Relaxed structures from a DFT study of Ge on Ga's site next to Zn on Ga's site in Ga2O3 (C2/m)

They can include metastable forms and reference structures, such as a clean host or a free molecule. Learned potentials proposed many of the starting structures, and made any amorphous part.

A periodic cell (Ga66GeO102Zn), relaxed in DD-r2SCAN (26.5% exact exchange):
170
Lattice="-3.3153 -4.5262 -11.2031 -1.3831 -12.0698 5.6015 -10.7797 6.0349 -5.6015" pbc="T T T"
Ga -13.404 1.509 -15.158
O -12.947 -4.534 -13.396
O -12.947 -1.503 -13.406
O -12.945 1.513 -13.395
Ga -10.08 -3.015 -12.864
Ga -10.092 -0.001 -12.848
O -9.107 -4.53 -12.564
O -9.102 -1.505 -12.568
Ga -13.28 -3.015 -12.257
Ga -13.299 -6.032 -12.238
Ga -13.286 -0.003 -12.244
O -5.337 -4.525 -11.571
O -11.418 -3.021 -11.602
O -11.418 0.005 -11.559
O -11.416 -6.039 -11.523
O -13.462 -1.498 -10.868
O -13.453 -7.54 -10.827
O -7.374 -6.036 -10.847
O -13.457 -4.554 -10.849
O -7.387 -3.023 -10.839
Ga -11.586 -10.57 -10.169
Ga -11.58 -7.561 -10.186
Ga -5.499 -6.04 -10.169
Ga -11.583 -4.488 -10.181
Ga -5.515 -3.021 -10.162
Ga -11.586 1.494 -10.154
Ga -11.593 -1.518 -10.145
O -9.699 -7.538 -9.823
O -3.605 -6.034 -9.85
O -9.694 -4.54 -9.832
O -9.687 -1.506 -9.844
O -9.689 1.509 -9.837
Ga -8.707 -9.05 -9.556
Ga -8.692 -6.037 -9.554
Ga -8.721 -3.021 -9.544
Ga -8.703 -0.001 -9.543
O -11.96 -3.024 -9.088
O -11.922 -12.07 -9.012
O -11.93 -9.05 -9.018
O -5.84 -7.547 -9.013
O -5.844 -4.533 -9.016
O -5.856 -1.513 -9.01
O -11.934 0.001 -9.005
O -11.928 3.011 -9.009
O -11.922 -6.043 -8.938
O -8.265 -12.063 -7.783
O -8.283 -9.041 -7.785
O -8.235 -6.053 -7.791
O -8.254 -3.04 -7.785
O -8.209 0.009 -7.794
Ga -5.391 -10.562 -7.252
Ga -11.503 -9.066 -7.258
Ga -5.373 -7.546 -7.254
Ge -11.456 -6.031 -7.254
Ga -5.393 -4.529 -7.253
Ga -5.397 -13.575 -7.222
Zn -11.508 -3.003 -7.248
Ga -5.416 -1.515 -7.247
Ga -11.456 -0.017 -7.239
Ga -11.47 3.012 -7.245
O -10.498 -10.55 -6.961
O -4.397 -9.058 -6.968
O -10.534 -7.505 -6.991
O -4.4 -6.031 -6.973
O -10.479 -4.649 -6.958
O -4.414 -3.016 -6.963
O -10.48 1.514 -6.968
O -10.489 4.53 -6.981
O -4.412 -12.069 -6.945
O -10.439 -1.461 -6.933
Ga -8.596 -13.578 -6.636
Ga -8.597 -10.559 -6.633
Ga -8.559 -7.541 -6.627
Ga -8.581 -4.539 -6.633
Ga -2.52 -3.021 -6.638
Ga -8.607 -1.508 -6.647
Ga -8.589 1.505 -6.641
O -12.748 -6.054 -6.051
O -6.723 -10.553 -5.961
O -12.804 -9.047 -5.956
O -6.7 -7.551 -5.958
O -6.714 -4.54 -5.956
O -6.735 -1.521 -5.952
O -6.716 1.518 -5.96
O -6.731 -13.579 -5.944
O -8.765 -9.036 -5.251
O -8.762 -12.06 -5.24
O -8.75 -6.059 -5.238
O -2.678 -4.516 -5.244
O -8.761 -3.048 -5.238
O -2.662 -1.494 -5.243
O -8.747 0.015 -5.23
O -8.757 3.027 -5.25
Ga -6.894 -12.069 -4.555
Ga -6.871 -9.053 -4.564
Ga -12.965 -7.566 -4.55
Ga -6.871 -6.04 -4.554
Ga -6.893 -3.02 -4.559
Ga -6.895 -0.003 -4.558
Ga -6.882 3.016 -4.569
O -11.068 -7.545 -4.263
O -4.998 -15.09 -4.239
O -4.998 -12.069 -4.231
O -4.977 -9.053 -4.24
O -4.979 -6.04 -4.237
O -11.079 -4.527 -4.234
O -4.99 -3.017 -4.24
O -11.084 -1.51 -4.209
O -5 -0.008 -4.237
O -11.071 1.507 -4.239
Ga -4.019 -13.581 -3.95
Ga -3.999 -10.563 -3.953
Ga -10.085 -9.054 -3.951
Ga -3.985 -7.548 -3.952
Ga -10.09 -6.033 -3.953
Ga -4.004 -4.526 -3.951
Ga -10.093 -3.015 -3.956
Ga -4.005 -1.509 -3.955
Ga -10.089 -0.005 -3.958
Ga -10.086 3.016 -3.963
O -7.226 -10.553 -3.414
O -7.214 -7.55 -3.408
O -7.221 -4.532 -3.41
O -7.236 -1.515 -3.4
O -7.22 1.513 -3.418
O -3.563 -13.582 -2.188
O -3.562 -10.573 -2.186
O -9.63 -9.048 -2.193
O -3.554 -7.544 -2.186
O -9.636 -6.036 -2.192
O -3.561 -4.523 -2.187
O -9.638 -3.017 -2.184
O -3.549 -1.508 -2.193
O -3.56 1.506 -2.188
Ga -6.778 -10.557 -1.65
Ga -6.758 -7.55 -1.644
Ga -6.769 -4.528 -1.65
Ga -6.783 -1.508 -1.637
O -5.811 -12.078 -1.365
O -5.777 -9.06 -1.355
O -5.788 -6.033 -1.36
O -11.874 -4.527 -1.359
O -5.795 -3.015 -1.352
Ga -3.925 -12.072 -1.046
Ga -3.872 -9.053 -1.033
Ga -9.975 -7.546 -1.04
Ga -3.89 -6.037 -1.034
Ga -9.979 -4.528 -1.042
Ga -3.894 -3.017 -1.039
Ga -3.897 0 -1.036
O -8.097 -7.541 -0.36
O -2.025 -6.026 -0.355
O -8.103 -4.525 -0.361
O -2.021 -3.015 -0.358
O -2.085 -9.06 -0.266
O -4.063 -10.618 0.365
O -4.083 -7.52 0.364
O -10.141 -6.033 0.356
O -4.065 -4.515 0.362
Ga -2.201 -7.553 1.039
Ga -2.187 -4.534 1.036
Ga -2.201 -10.506 1.064
O -6.369 -9.054 1.365
O -6.382 -6.029 1.371
Ga -5.395 -10.569 1.649
Ga -5.395 -7.539 1.656
O -2.5 -12.065 2.158
O -2.571 -9.04 2.24
O -2.538 -6.034 2.194
Ga -2.079 -12.068 3.939

A periodic cell (Ga66GeO102Zn, charge +2, net moment 2 μB), relaxed in r2SCAN:
170
Lattice="-3.3555 -4.5596 -11.2827 -1.3864 -12.1589 5.6413 -10.8701 6.0794 -5.6413" pbc="T T T"
Ga -13.538 1.519 -15.263
O -13.049 -4.556 -13.481
O -13.041 -1.509 -13.489
O -13.047 1.533 -13.493
Ga -10.181 -3.051 -12.954
Ga -10.223 -0.039 -12.943
O -9.191 -4.567 -12.654
O -9.195 -1.529 -12.661
Ga -13.411 -6.068 -12.328
Ga -13.399 -3.027 -12.334
Ga -13.419 0.004 -12.33
O -11.514 -6.08 -11.616
O -5.393 -4.56 -11.647
O -11.515 -3.038 -11.643
O -11.536 0.005 -11.64
O -13.56 -7.606 -10.902
O -7.448 -6.08 -10.925
O -13.56 -4.573 -10.909
O -7.453 -3.042 -10.927
O -13.569 -1.518 -10.921
Ga -11.687 -10.671 -10.293
Ga -11.668 -7.595 -10.299
Ga -11.68 -4.528 -10.256
Ga -5.562 -6.081 -10.229
Ga -5.567 -3.041 -10.239
Ga -11.686 -1.51 -10.237
Ga -11.736 1.529 -10.24
O -9.739 1.516 -10.058
O -9.798 -10.633 -9.858
O -9.787 -7.599 -9.895
O -3.65 -6.082 -9.908
O -9.789 -4.568 -9.898
O -9.775 -1.521 -9.917
Ga -8.777 -9.115 -9.618
Ga -8.772 -6.075 -9.622
Ga -8.79 -3.046 -9.626
Ga -8.759 -0.023 -9.631
O -12.02 -12.15 -9.078
O -11.99 -9.125 -9.121
O -5.922 -7.599 -9.067
O -5.911 -4.557 -9.077
O -12.04 -3.035 -9.08
O -5.918 -1.524 -9.074
O -12.009 0.013 -9.078
O -12.028 -6.079 -9.015
O -12.032 3.021 -9.039
O -8.332 0.001 -7.858
O -8.345 -12.145 -7.838
O -8.373 -9.116 -7.831
O -8.309 -6.066 -7.848
O -8.35 -3.05 -7.845
Ga -5.444 -13.673 -7.292
Ga -5.415 -10.632 -7.301
Zn -11.637 -9.102 -7.267
Ga -5.433 -7.595 -7.301
Ge -11.557 -6.078 -7.313
Ga -5.434 -4.553 -7.306
Ga -11.604 -3.023 -7.307
Ga -5.45 -1.521 -7.301
Ga -11.572 0.001 -7.294
Ga -11.569 3.037 -7.269
O -4.441 -12.16 -7.002
O -4.433 -9.11 -7.011
O -10.578 -7.49 -7.027
O -4.445 -6.073 -7.018
O -10.625 -4.598 -7.042
O -4.444 -3.032 -7.014
O -10.588 -1.529 -7.012
O -10.565 1.517 -7.038
O -10.58 4.566 -7.015
O -10.578 -10.682 -6.87
Ga -8.67 -13.686 -6.686
Ga -8.602 -10.636 -6.657
Ga -8.651 -7.579 -6.681
Ga -8.638 -4.559 -6.679
Ga -2.544 -3.033 -6.678
Ga -8.678 -1.523 -6.687
Ga -8.665 1.514 -6.683
O -12.852 -6.074 -6.087
O -6.781 -13.676 -5.997
O -6.754 -10.63 -5.997
O -6.773 -7.595 -6
O -6.767 -4.555 -5.998
O -6.791 -1.522 -6.003
O -6.783 1.521 -6.006
O -12.966 -9.114 -5.918
O -8.811 -12.161 -5.28
O -8.821 -9.102 -5.293
O -8.832 -6.065 -5.284
O -2.735 -4.57 -5.279
O -8.845 -3.054 -5.291
O -2.699 -1.477 -5.279
O -8.837 -0.003 -5.289
O -8.83 3.049 -5.288
Ga -6.934 -12.165 -4.582
Ga -6.927 -9.111 -4.588
Ga -13.08 -7.636 -4.565
Ga -6.939 -6.079 -4.594
Ga -6.945 -3.036 -4.599
Ga -6.951 -0.004 -4.597
Ga -6.941 3.026 -4.598
O -5.039 -15.197 -4.279
O -5.031 -12.157 -4.262
O -5.026 -9.115 -4.262
O -11.161 -7.599 -4.283
O -5.04 -6.086 -4.252
O -11.162 -4.551 -4.282
O -5.039 -3.03 -4.263
O -11.163 -1.514 -4.254
O -5.043 0.004 -4.269
O -11.157 1.523 -4.269
Ga -4.052 -13.68 -3.977
Ga -4.039 -10.636 -3.975
Ga -10.149 -9.1 -3.996
Ga -4.031 -7.597 -3.973
Ga -10.176 -6.073 -3.981
Ga -4.063 -4.557 -3.97
Ga -10.169 -3.032 -3.973
Ga -4.045 -1.511 -3.979
Ga -10.165 0.005 -3.974
Ga -10.164 3.042 -3.976
O -7.298 -10.634 -3.442
O -7.304 -7.596 -3.435
O -7.296 -4.558 -3.439
O -7.311 -1.523 -3.434
O -7.305 1.517 -3.441
O -3.561 -13.683 -2.209
O -3.568 -10.639 -2.203
O -9.719 -9.132 -2.222
O -3.561 -7.598 -2.198
O -9.71 -6.084 -2.206
O -3.583 -4.56 -2.199
O -9.7 -3.036 -2.195
O -3.566 -1.52 -2.208
O -3.569 1.52 -2.21
Ga -6.832 -10.638 -1.668
Ga -6.82 -7.604 -1.668
Ga -6.813 -4.563 -1.675
Ga -6.826 -1.523 -1.666
O -5.843 -12.159 -1.38
O -5.832 -9.123 -1.373
O -11.964 -4.558 -1.38
O -5.838 -3.039 -1.357
O -5.839 -6.085 -1.34
Ga -3.944 -12.157 -1.056
Ga -10.062 -7.611 -1.058
Ga -10.058 -4.563 -1.052
Ga -3.922 -0.001 -1.052
Ga -3.927 -9.118 -1.046
Ga -3.92 -6.079 -1.041
Ga -3.921 -3.037 -1.047
O -8.168 -7.604 -0.369
O -8.158 -4.565 -0.378
O -2.04 -9.118 -0.345
O -2.035 -6.075 -0.349
O -2.04 -3.043 -0.342
O -4.07 -10.656 0.359
O -4.094 -7.595 0.367
O -10.22 -6.067 0.363
O -4.096 -4.561 0.367
Ga -2.202 -10.606 1.069
Ga -2.203 -7.582 1.058
Ga -2.203 -4.554 1.059
O -6.418 -9.122 1.37
Ga -5.424 -10.643 1.657
Ga -5.428 -7.605 1.664
O -2.522 -12.158 2.177
O -2.564 -9.101 2.22
O -2.561 -6.07 2.219
Ga -2.094 -12.156 3.971

A periodic cell (Ga66GeO102Zn, charge +1, net moment 1 μB), relaxed in r2SCAN:
170
Lattice="-3.3555 -4.5596 -11.2827 -1.3864 -12.1589 5.6413 -10.8701 6.0794 -5.6413" pbc="T T T"
Ga -13.524 -1.517 -15.254
Ga -13.525 1.521 -15.259
O -13.055 -4.556 -13.489
O -13.053 -1.522 -13.479
O -13.051 1.523 -13.488
Ga -10.18 -0.01 -12.955
Ga -10.189 -3.044 -12.942
O -9.192 -4.559 -12.654
O -9.192 -1.527 -12.655
Ga -13.408 -6.085 -12.343
Ga -13.411 -3.042 -12.323
Ga -13.404 0.005 -12.331
O -11.52 -6.084 -11.677
O -5.397 -4.565 -11.626
O -11.515 -3.042 -11.608
O -11.515 0 -11.645
O -13.585 -7.607 -10.941
O -7.456 -6.081 -10.916
O -13.571 -4.545 -10.926
O -7.443 -3.038 -10.928
O -13.564 -1.528 -10.909
Ga -11.679 -4.592 -10.262
Ga -11.678 -1.5 -10.26
Ga -11.685 -10.64 -10.241
Ga -11.698 -7.596 -10.249
Ga -5.565 -6.074 -10.227
Ga -5.556 -3.038 -10.231
Ga -11.686 1.527 -10.24
O -9.791 -7.605 -9.864
O -3.648 -6.079 -9.909
O -9.781 -4.551 -9.9
O -9.784 -1.528 -9.898
O -9.773 1.516 -9.917
Ga -8.783 -9.123 -9.622
Ga -8.797 -6.078 -9.62
Ga -8.771 -3.04 -9.626
Ga -8.785 -0.007 -9.629
O -12.046 -12.157 -9.082
O -12.029 -9.114 -9.071
O -5.918 -7.593 -9.069
O -12.062 -6.083 -9.148
O -5.921 -4.558 -9.07
O -5.908 -1.516 -9.079
O -12.035 0 -9.084
O -12.01 3.049 -9.081
O -12.033 -3.036 -9.009
O -8.31 -12.16 -7.853
O -8.304 -3.026 -7.851
O -8.333 -9.112 -7.841
O -8.367 -6.076 -7.834
O -8.349 -0.009 -7.846
Ga -5.439 -10.636 -7.297
Ga -11.604 -9.151 -7.299
Ga -5.423 -7.596 -7.304
Zn -11.65 -6.07 -7.317
Ga -5.441 -4.559 -7.302
Ge -11.554 -3.043 -7.311
Ga -5.429 -1.514 -7.308
Ga -11.602 0.014 -7.311
Ga -11.575 3.039 -7.299
O -4.447 -12.159 -7.034
O -10.579 -10.647 -7.018
O -4.445 -9.118 -7.012
O -4.441 -6.074 -7.013
O -10.58 -4.452 -7.019
O -4.454 -3.041 -7.015
O -10.622 -1.559 -7.044
O -10.589 1.51 -7.015
O -10.569 4.554 -7.035
O -10.58 -7.634 -6.876
Ga -8.662 -13.681 -6.693
Ga -8.666 -10.646 -6.69
Ga -8.612 -7.598 -6.668
Ga -8.659 -4.541 -6.687
Ga -2.554 -3.038 -6.689
Ga -8.634 -1.521 -6.683
Ga -8.678 1.517 -6.687
O -12.854 -3.028 -6.089
O -6.775 -13.678 -6.009
O -6.778 -10.639 -5.999
O -12.922 -9.122 -5.999
O -6.76 -7.593 -5.998
O -6.779 -4.557 -6
O -6.765 -1.514 -6.002
O -6.79 1.518 -6.004
O -12.973 -6.077 -5.922
O -8.834 -12.162 -5.287
O -8.814 -9.124 -5.281
O -8.826 -6.065 -5.292
O -2.703 -4.564 -5.279
O -8.832 -3.024 -5.287
O -2.739 -1.54 -5.277
O -8.844 -0.012 -5.295
O -8.839 3.036 -5.286
Ga -6.94 -12.161 -4.599
Ga -6.933 -9.127 -4.584
Ga -13.12 -7.589 -4.608
Ga -6.935 -6.071 -4.589
Ga -6.942 -3.039 -4.592
Ga -6.943 0.005 -4.596
Ga -6.951 3.039 -4.594
O -11.132 -7.606 -4.396
O -5.035 -15.199 -4.264
O -5.03 -12.158 -4.273
O -5.031 -9.122 -4.263
O -5.031 -6.077 -4.264
O -11.165 -4.56 -4.284
O -5.042 -3.047 -4.254
O -11.161 -1.512 -4.292
O -5.037 0.01 -4.263
O -11.165 1.525 -4.263
Ga -4.038 -13.678 -3.979
Ga -4.036 -10.644 -3.978
Ga -10.149 -9.14 -3.988
Ga -4.044 -7.598 -3.978
Ga -10.157 -6.064 -3.996
Ga -4.036 -4.559 -3.974
Ga -10.178 -3.037 -3.984
Ga -4.063 -1.52 -3.97
Ga -10.169 0.007 -3.977
O -7.303 -10.645 -3.434
O -7.301 -7.596 -3.443
O -7.305 -4.558 -3.434
O -7.292 -1.517 -3.446
O -7.309 1.519 -3.432
O -3.579 -13.678 -2.203
O -3.576 -10.633 -2.204
O -9.72 -9.117 -2.214
O -3.576 -7.596 -2.205
O -9.721 -6.09 -2.22
O -3.561 -4.559 -2.202
O -9.707 -3.046 -2.217
O -3.581 -1.521 -2.2
O -3.565 1.52 -2.208
Ga -6.833 -10.641 -1.661
Ga -6.838 -7.594 -1.668
Ga -6.832 -4.559 -1.661
Ga -6.819 -1.521 -1.678
O -5.83 -12.151 -1.37
O -5.851 -9.114 -1.38
O -5.838 -6.079 -1.375
O -11.969 -4.559 -1.381
O -5.838 -3.043 -1.358
Ga -3.951 -9.118 -1.058
Ga -10.062 -4.561 -1.052
Ga -3.92 -12.155 -1.045
Ga -10.054 -7.6 -1.04
Ga -3.93 -6.077 -1.048
Ga -3.927 -3.039 -1.042
Ga -3.926 0.001 -1.047
O -8.172 -7.598 -0.364
O -2.039 -6.081 -0.352
O -8.17 -4.564 -0.359
O -2.038 -3.037 -0.353
O -4.091 -10.59 0.363
O -4.073 -7.614 0.356
O -10.222 -6.077 0.355
O -4.092 -4.561 0.361
Ga -2.213 -10.684 1.065
Ga -2.202 -7.572 1.064
Ga -2.204 -4.547 1.054
O -6.431 -9.115 1.375
O -6.417 -6.084 1.371
Ga -5.431 -10.629 1.663
Ga -5.425 -7.604 1.656
O -2.557 -12.18 2.242
O -2.521 -9.122 2.172
O -2.561 -6.066 2.213
Ga -2.087 -12.163 4.008
Ga -2.087 -9.119 3.965

A periodic cell (Ga66GeO102Zn), relaxed in r2SCAN:
170
Lattice="-3.3555 -4.5596 -11.2827 -1.3864 -12.1589 5.6413 -10.8701 6.0794 -5.6413" pbc="T T T"
Ga -13.527 1.52 -15.263
O -13.055 -4.568 -13.49
O -13.056 -1.515 -13.501
O -13.053 1.524 -13.49
Ga -10.175 -3.037 -12.958
Ga -10.187 -0.001 -12.941
O -9.194 -4.563 -12.655
O -9.189 -1.516 -12.659
Ga -13.418 -6.076 -12.326
Ga -13.399 -3.037 -12.345
Ga -13.405 -0.003 -12.332
O -5.393 -4.559 -11.651
O -11.52 -3.042 -11.682
O -11.519 -6.083 -11.603
O -11.52 0.004 -11.638
O -13.572 -7.595 -10.907
O -7.445 -6.081 -10.927
O -13.576 -4.587 -10.928
O -7.458 -3.045 -10.919
O -13.581 -1.51 -10.947
Ga -11.682 -7.617 -10.257
Ga -11.686 -4.52 -10.252
Ga -11.688 -10.648 -10.24
Ga -5.554 -6.085 -10.24
Ga -5.57 -3.043 -10.233
Ga -11.695 -1.53 -10.217
Ga -11.689 1.504 -10.225
O -9.787 -7.594 -9.891
O -3.646 -6.079 -9.918
O -9.781 -4.573 -9.899
O -9.774 -1.517 -9.911
O -9.776 1.519 -9.905
Ga -8.787 -9.117 -9.622
Ga -8.772 -6.082 -9.62
Ga -8.8 -3.043 -9.608
Ga -8.783 -0.002 -9.608
O -12.035 -12.159 -9.076
O -12.043 -9.117 -9.083
O -5.906 -7.603 -9.078
O -5.911 -4.566 -9.081
O -12.072 -3.046 -9.149
O -5.922 -1.524 -9.075
O -12.047 0 -9.069
O -12.041 3.033 -9.073
O -12.035 -6.087 -9.004
O -8.329 -12.152 -7.838
O -8.348 -9.108 -7.84
O -8.299 -6.097 -7.846
O -8.319 -3.063 -7.84
O -8.274 0.009 -7.848
Ga -5.448 -13.676 -7.277
Ga -5.443 -10.64 -7.306
Ga -11.602 -9.133 -7.312
Ga -5.424 -7.602 -7.308
Ge -11.553 -6.073 -7.307
Ga -5.444 -4.563 -7.307
Zn -11.61 -3.024 -7.304
Ga -5.467 -1.526 -7.301
Ga -11.552 -0.019 -7.292
Ga -11.568 3.034 -7.298
O -4.456 -12.158 -6.997
O -10.588 -10.628 -7.013
O -4.44 -9.125 -7.02
O -10.622 -7.562 -7.043
O -4.443 -6.076 -7.025
O -10.57 -4.676 -7.01
O -4.458 -3.038 -7.015
O -10.532 -1.477 -6.985
O -10.571 1.524 -7.02
O -10.579 4.563 -7.033
Ga -8.672 -13.678 -6.684
Ga -8.673 -10.637 -6.681
Ga -8.633 -7.597 -6.676
Ga -8.655 -4.573 -6.681
Ga -2.549 -3.043 -6.686
Ga -8.684 -1.52 -6.695
Ga -8.664 1.517 -6.69
O -12.856 -6.096 -6.087
O -6.79 -13.679 -5.984
O -6.782 -10.631 -6.001
O -12.91 -9.114 -5.995
O -6.758 -7.606 -5.998
O -6.773 -4.573 -5.995
O -6.795 -1.532 -5.992
O -6.776 1.528 -6
O -8.838 -12.149 -5.279
O -8.84 -9.103 -5.291
O -8.825 -6.102 -5.277
O -2.706 -4.551 -5.284
O -8.837 -3.069 -5.278
O -2.69 -1.505 -5.283
O -8.822 0.015 -5.269
O -8.832 3.048 -5.289
Ga -6.953 -12.158 -4.586
Ga -6.93 -9.12 -4.595
Ga -13.071 -7.622 -4.581
Ga -6.929 -6.085 -4.585
Ga -6.951 -3.042 -4.591
Ga -6.954 -0.003 -4.59
Ga -6.94 3.039 -4.6
O -5.042 -15.202 -4.267
O -5.042 -12.158 -4.258
O -5.022 -9.12 -4.268
O -11.159 -7.601 -4.291
O -5.022 -6.085 -4.265
O -11.169 -4.56 -4.262
O -5.034 -3.039 -4.268
O -5.044 -0.008 -4.265
O -11.162 1.518 -4.267
O -11.175 -1.521 -4.237
Ga -4.055 -13.681 -3.976
Ga -4.036 -10.64 -3.978
Ga -10.168 -9.121 -3.977
Ga -4.021 -7.604 -3.977
Ga -10.173 -6.077 -3.979
Ga -4.041 -4.56 -3.977
Ga -10.176 -3.037 -3.982
Ga -4.042 -1.52 -3.981
Ga -10.172 -0.005 -3.983
Ga -10.168 3.038 -3.988
O -7.295 -10.631 -3.439
O -7.283 -7.605 -3.433
O -7.291 -4.565 -3.434
O -7.305 -1.526 -3.425
O -7.29 1.524 -3.443
O -3.585 -13.683 -2.204
O -3.584 -10.65 -2.201
O -9.698 -9.115 -2.208
O -3.575 -7.6 -2.2
O -9.704 -6.08 -2.207
O -3.582 -4.556 -2.203
O -9.706 -3.039 -2.199
O -3.57 -1.519 -2.208
O -3.581 1.517 -2.203
Ga -6.832 -10.635 -1.664
Ga -6.813 -7.605 -1.658
Ga -6.823 -4.561 -1.664
Ga -6.837 -1.519 -1.651
O -5.858 -12.167 -1.377
O -5.823 -9.127 -1.367
O -5.834 -6.078 -1.372
O -11.967 -4.56 -1.371
O -5.841 -3.037 -1.364
Ga -3.957 -12.161 -1.055
Ga -10.057 -4.561 -1.051
Ga -3.904 -9.121 -1.04
Ga -10.053 -7.601 -1.049
Ga -3.921 -6.082 -1.043
Ga -3.925 -3.04 -1.048
Ga -3.929 0 -1.045
O -8.159 -7.597 -0.361
O -2.04 -6.072 -0.356
O -8.165 -4.559 -0.362
O -2.036 -3.038 -0.358
O -2.097 -9.127 -0.27
O -4.095 -10.694 0.364
O -4.114 -7.577 0.364
O -10.219 -6.078 0.356
O -4.096 -4.549 0.362
Ga -2.216 -7.609 1.047
Ga -2.202 -4.567 1.044
Ga -2.215 -10.585 1.072
O -6.417 -9.121 1.377
O -6.429 -6.074 1.383
Ga -5.435 -10.647 1.663
Ga -5.434 -7.595 1.67
O -2.526 -12.154 2.173
O -2.564 -6.079 2.208
O -2.597 -9.107 2.254
Ga -2.09 -12.157 3.965
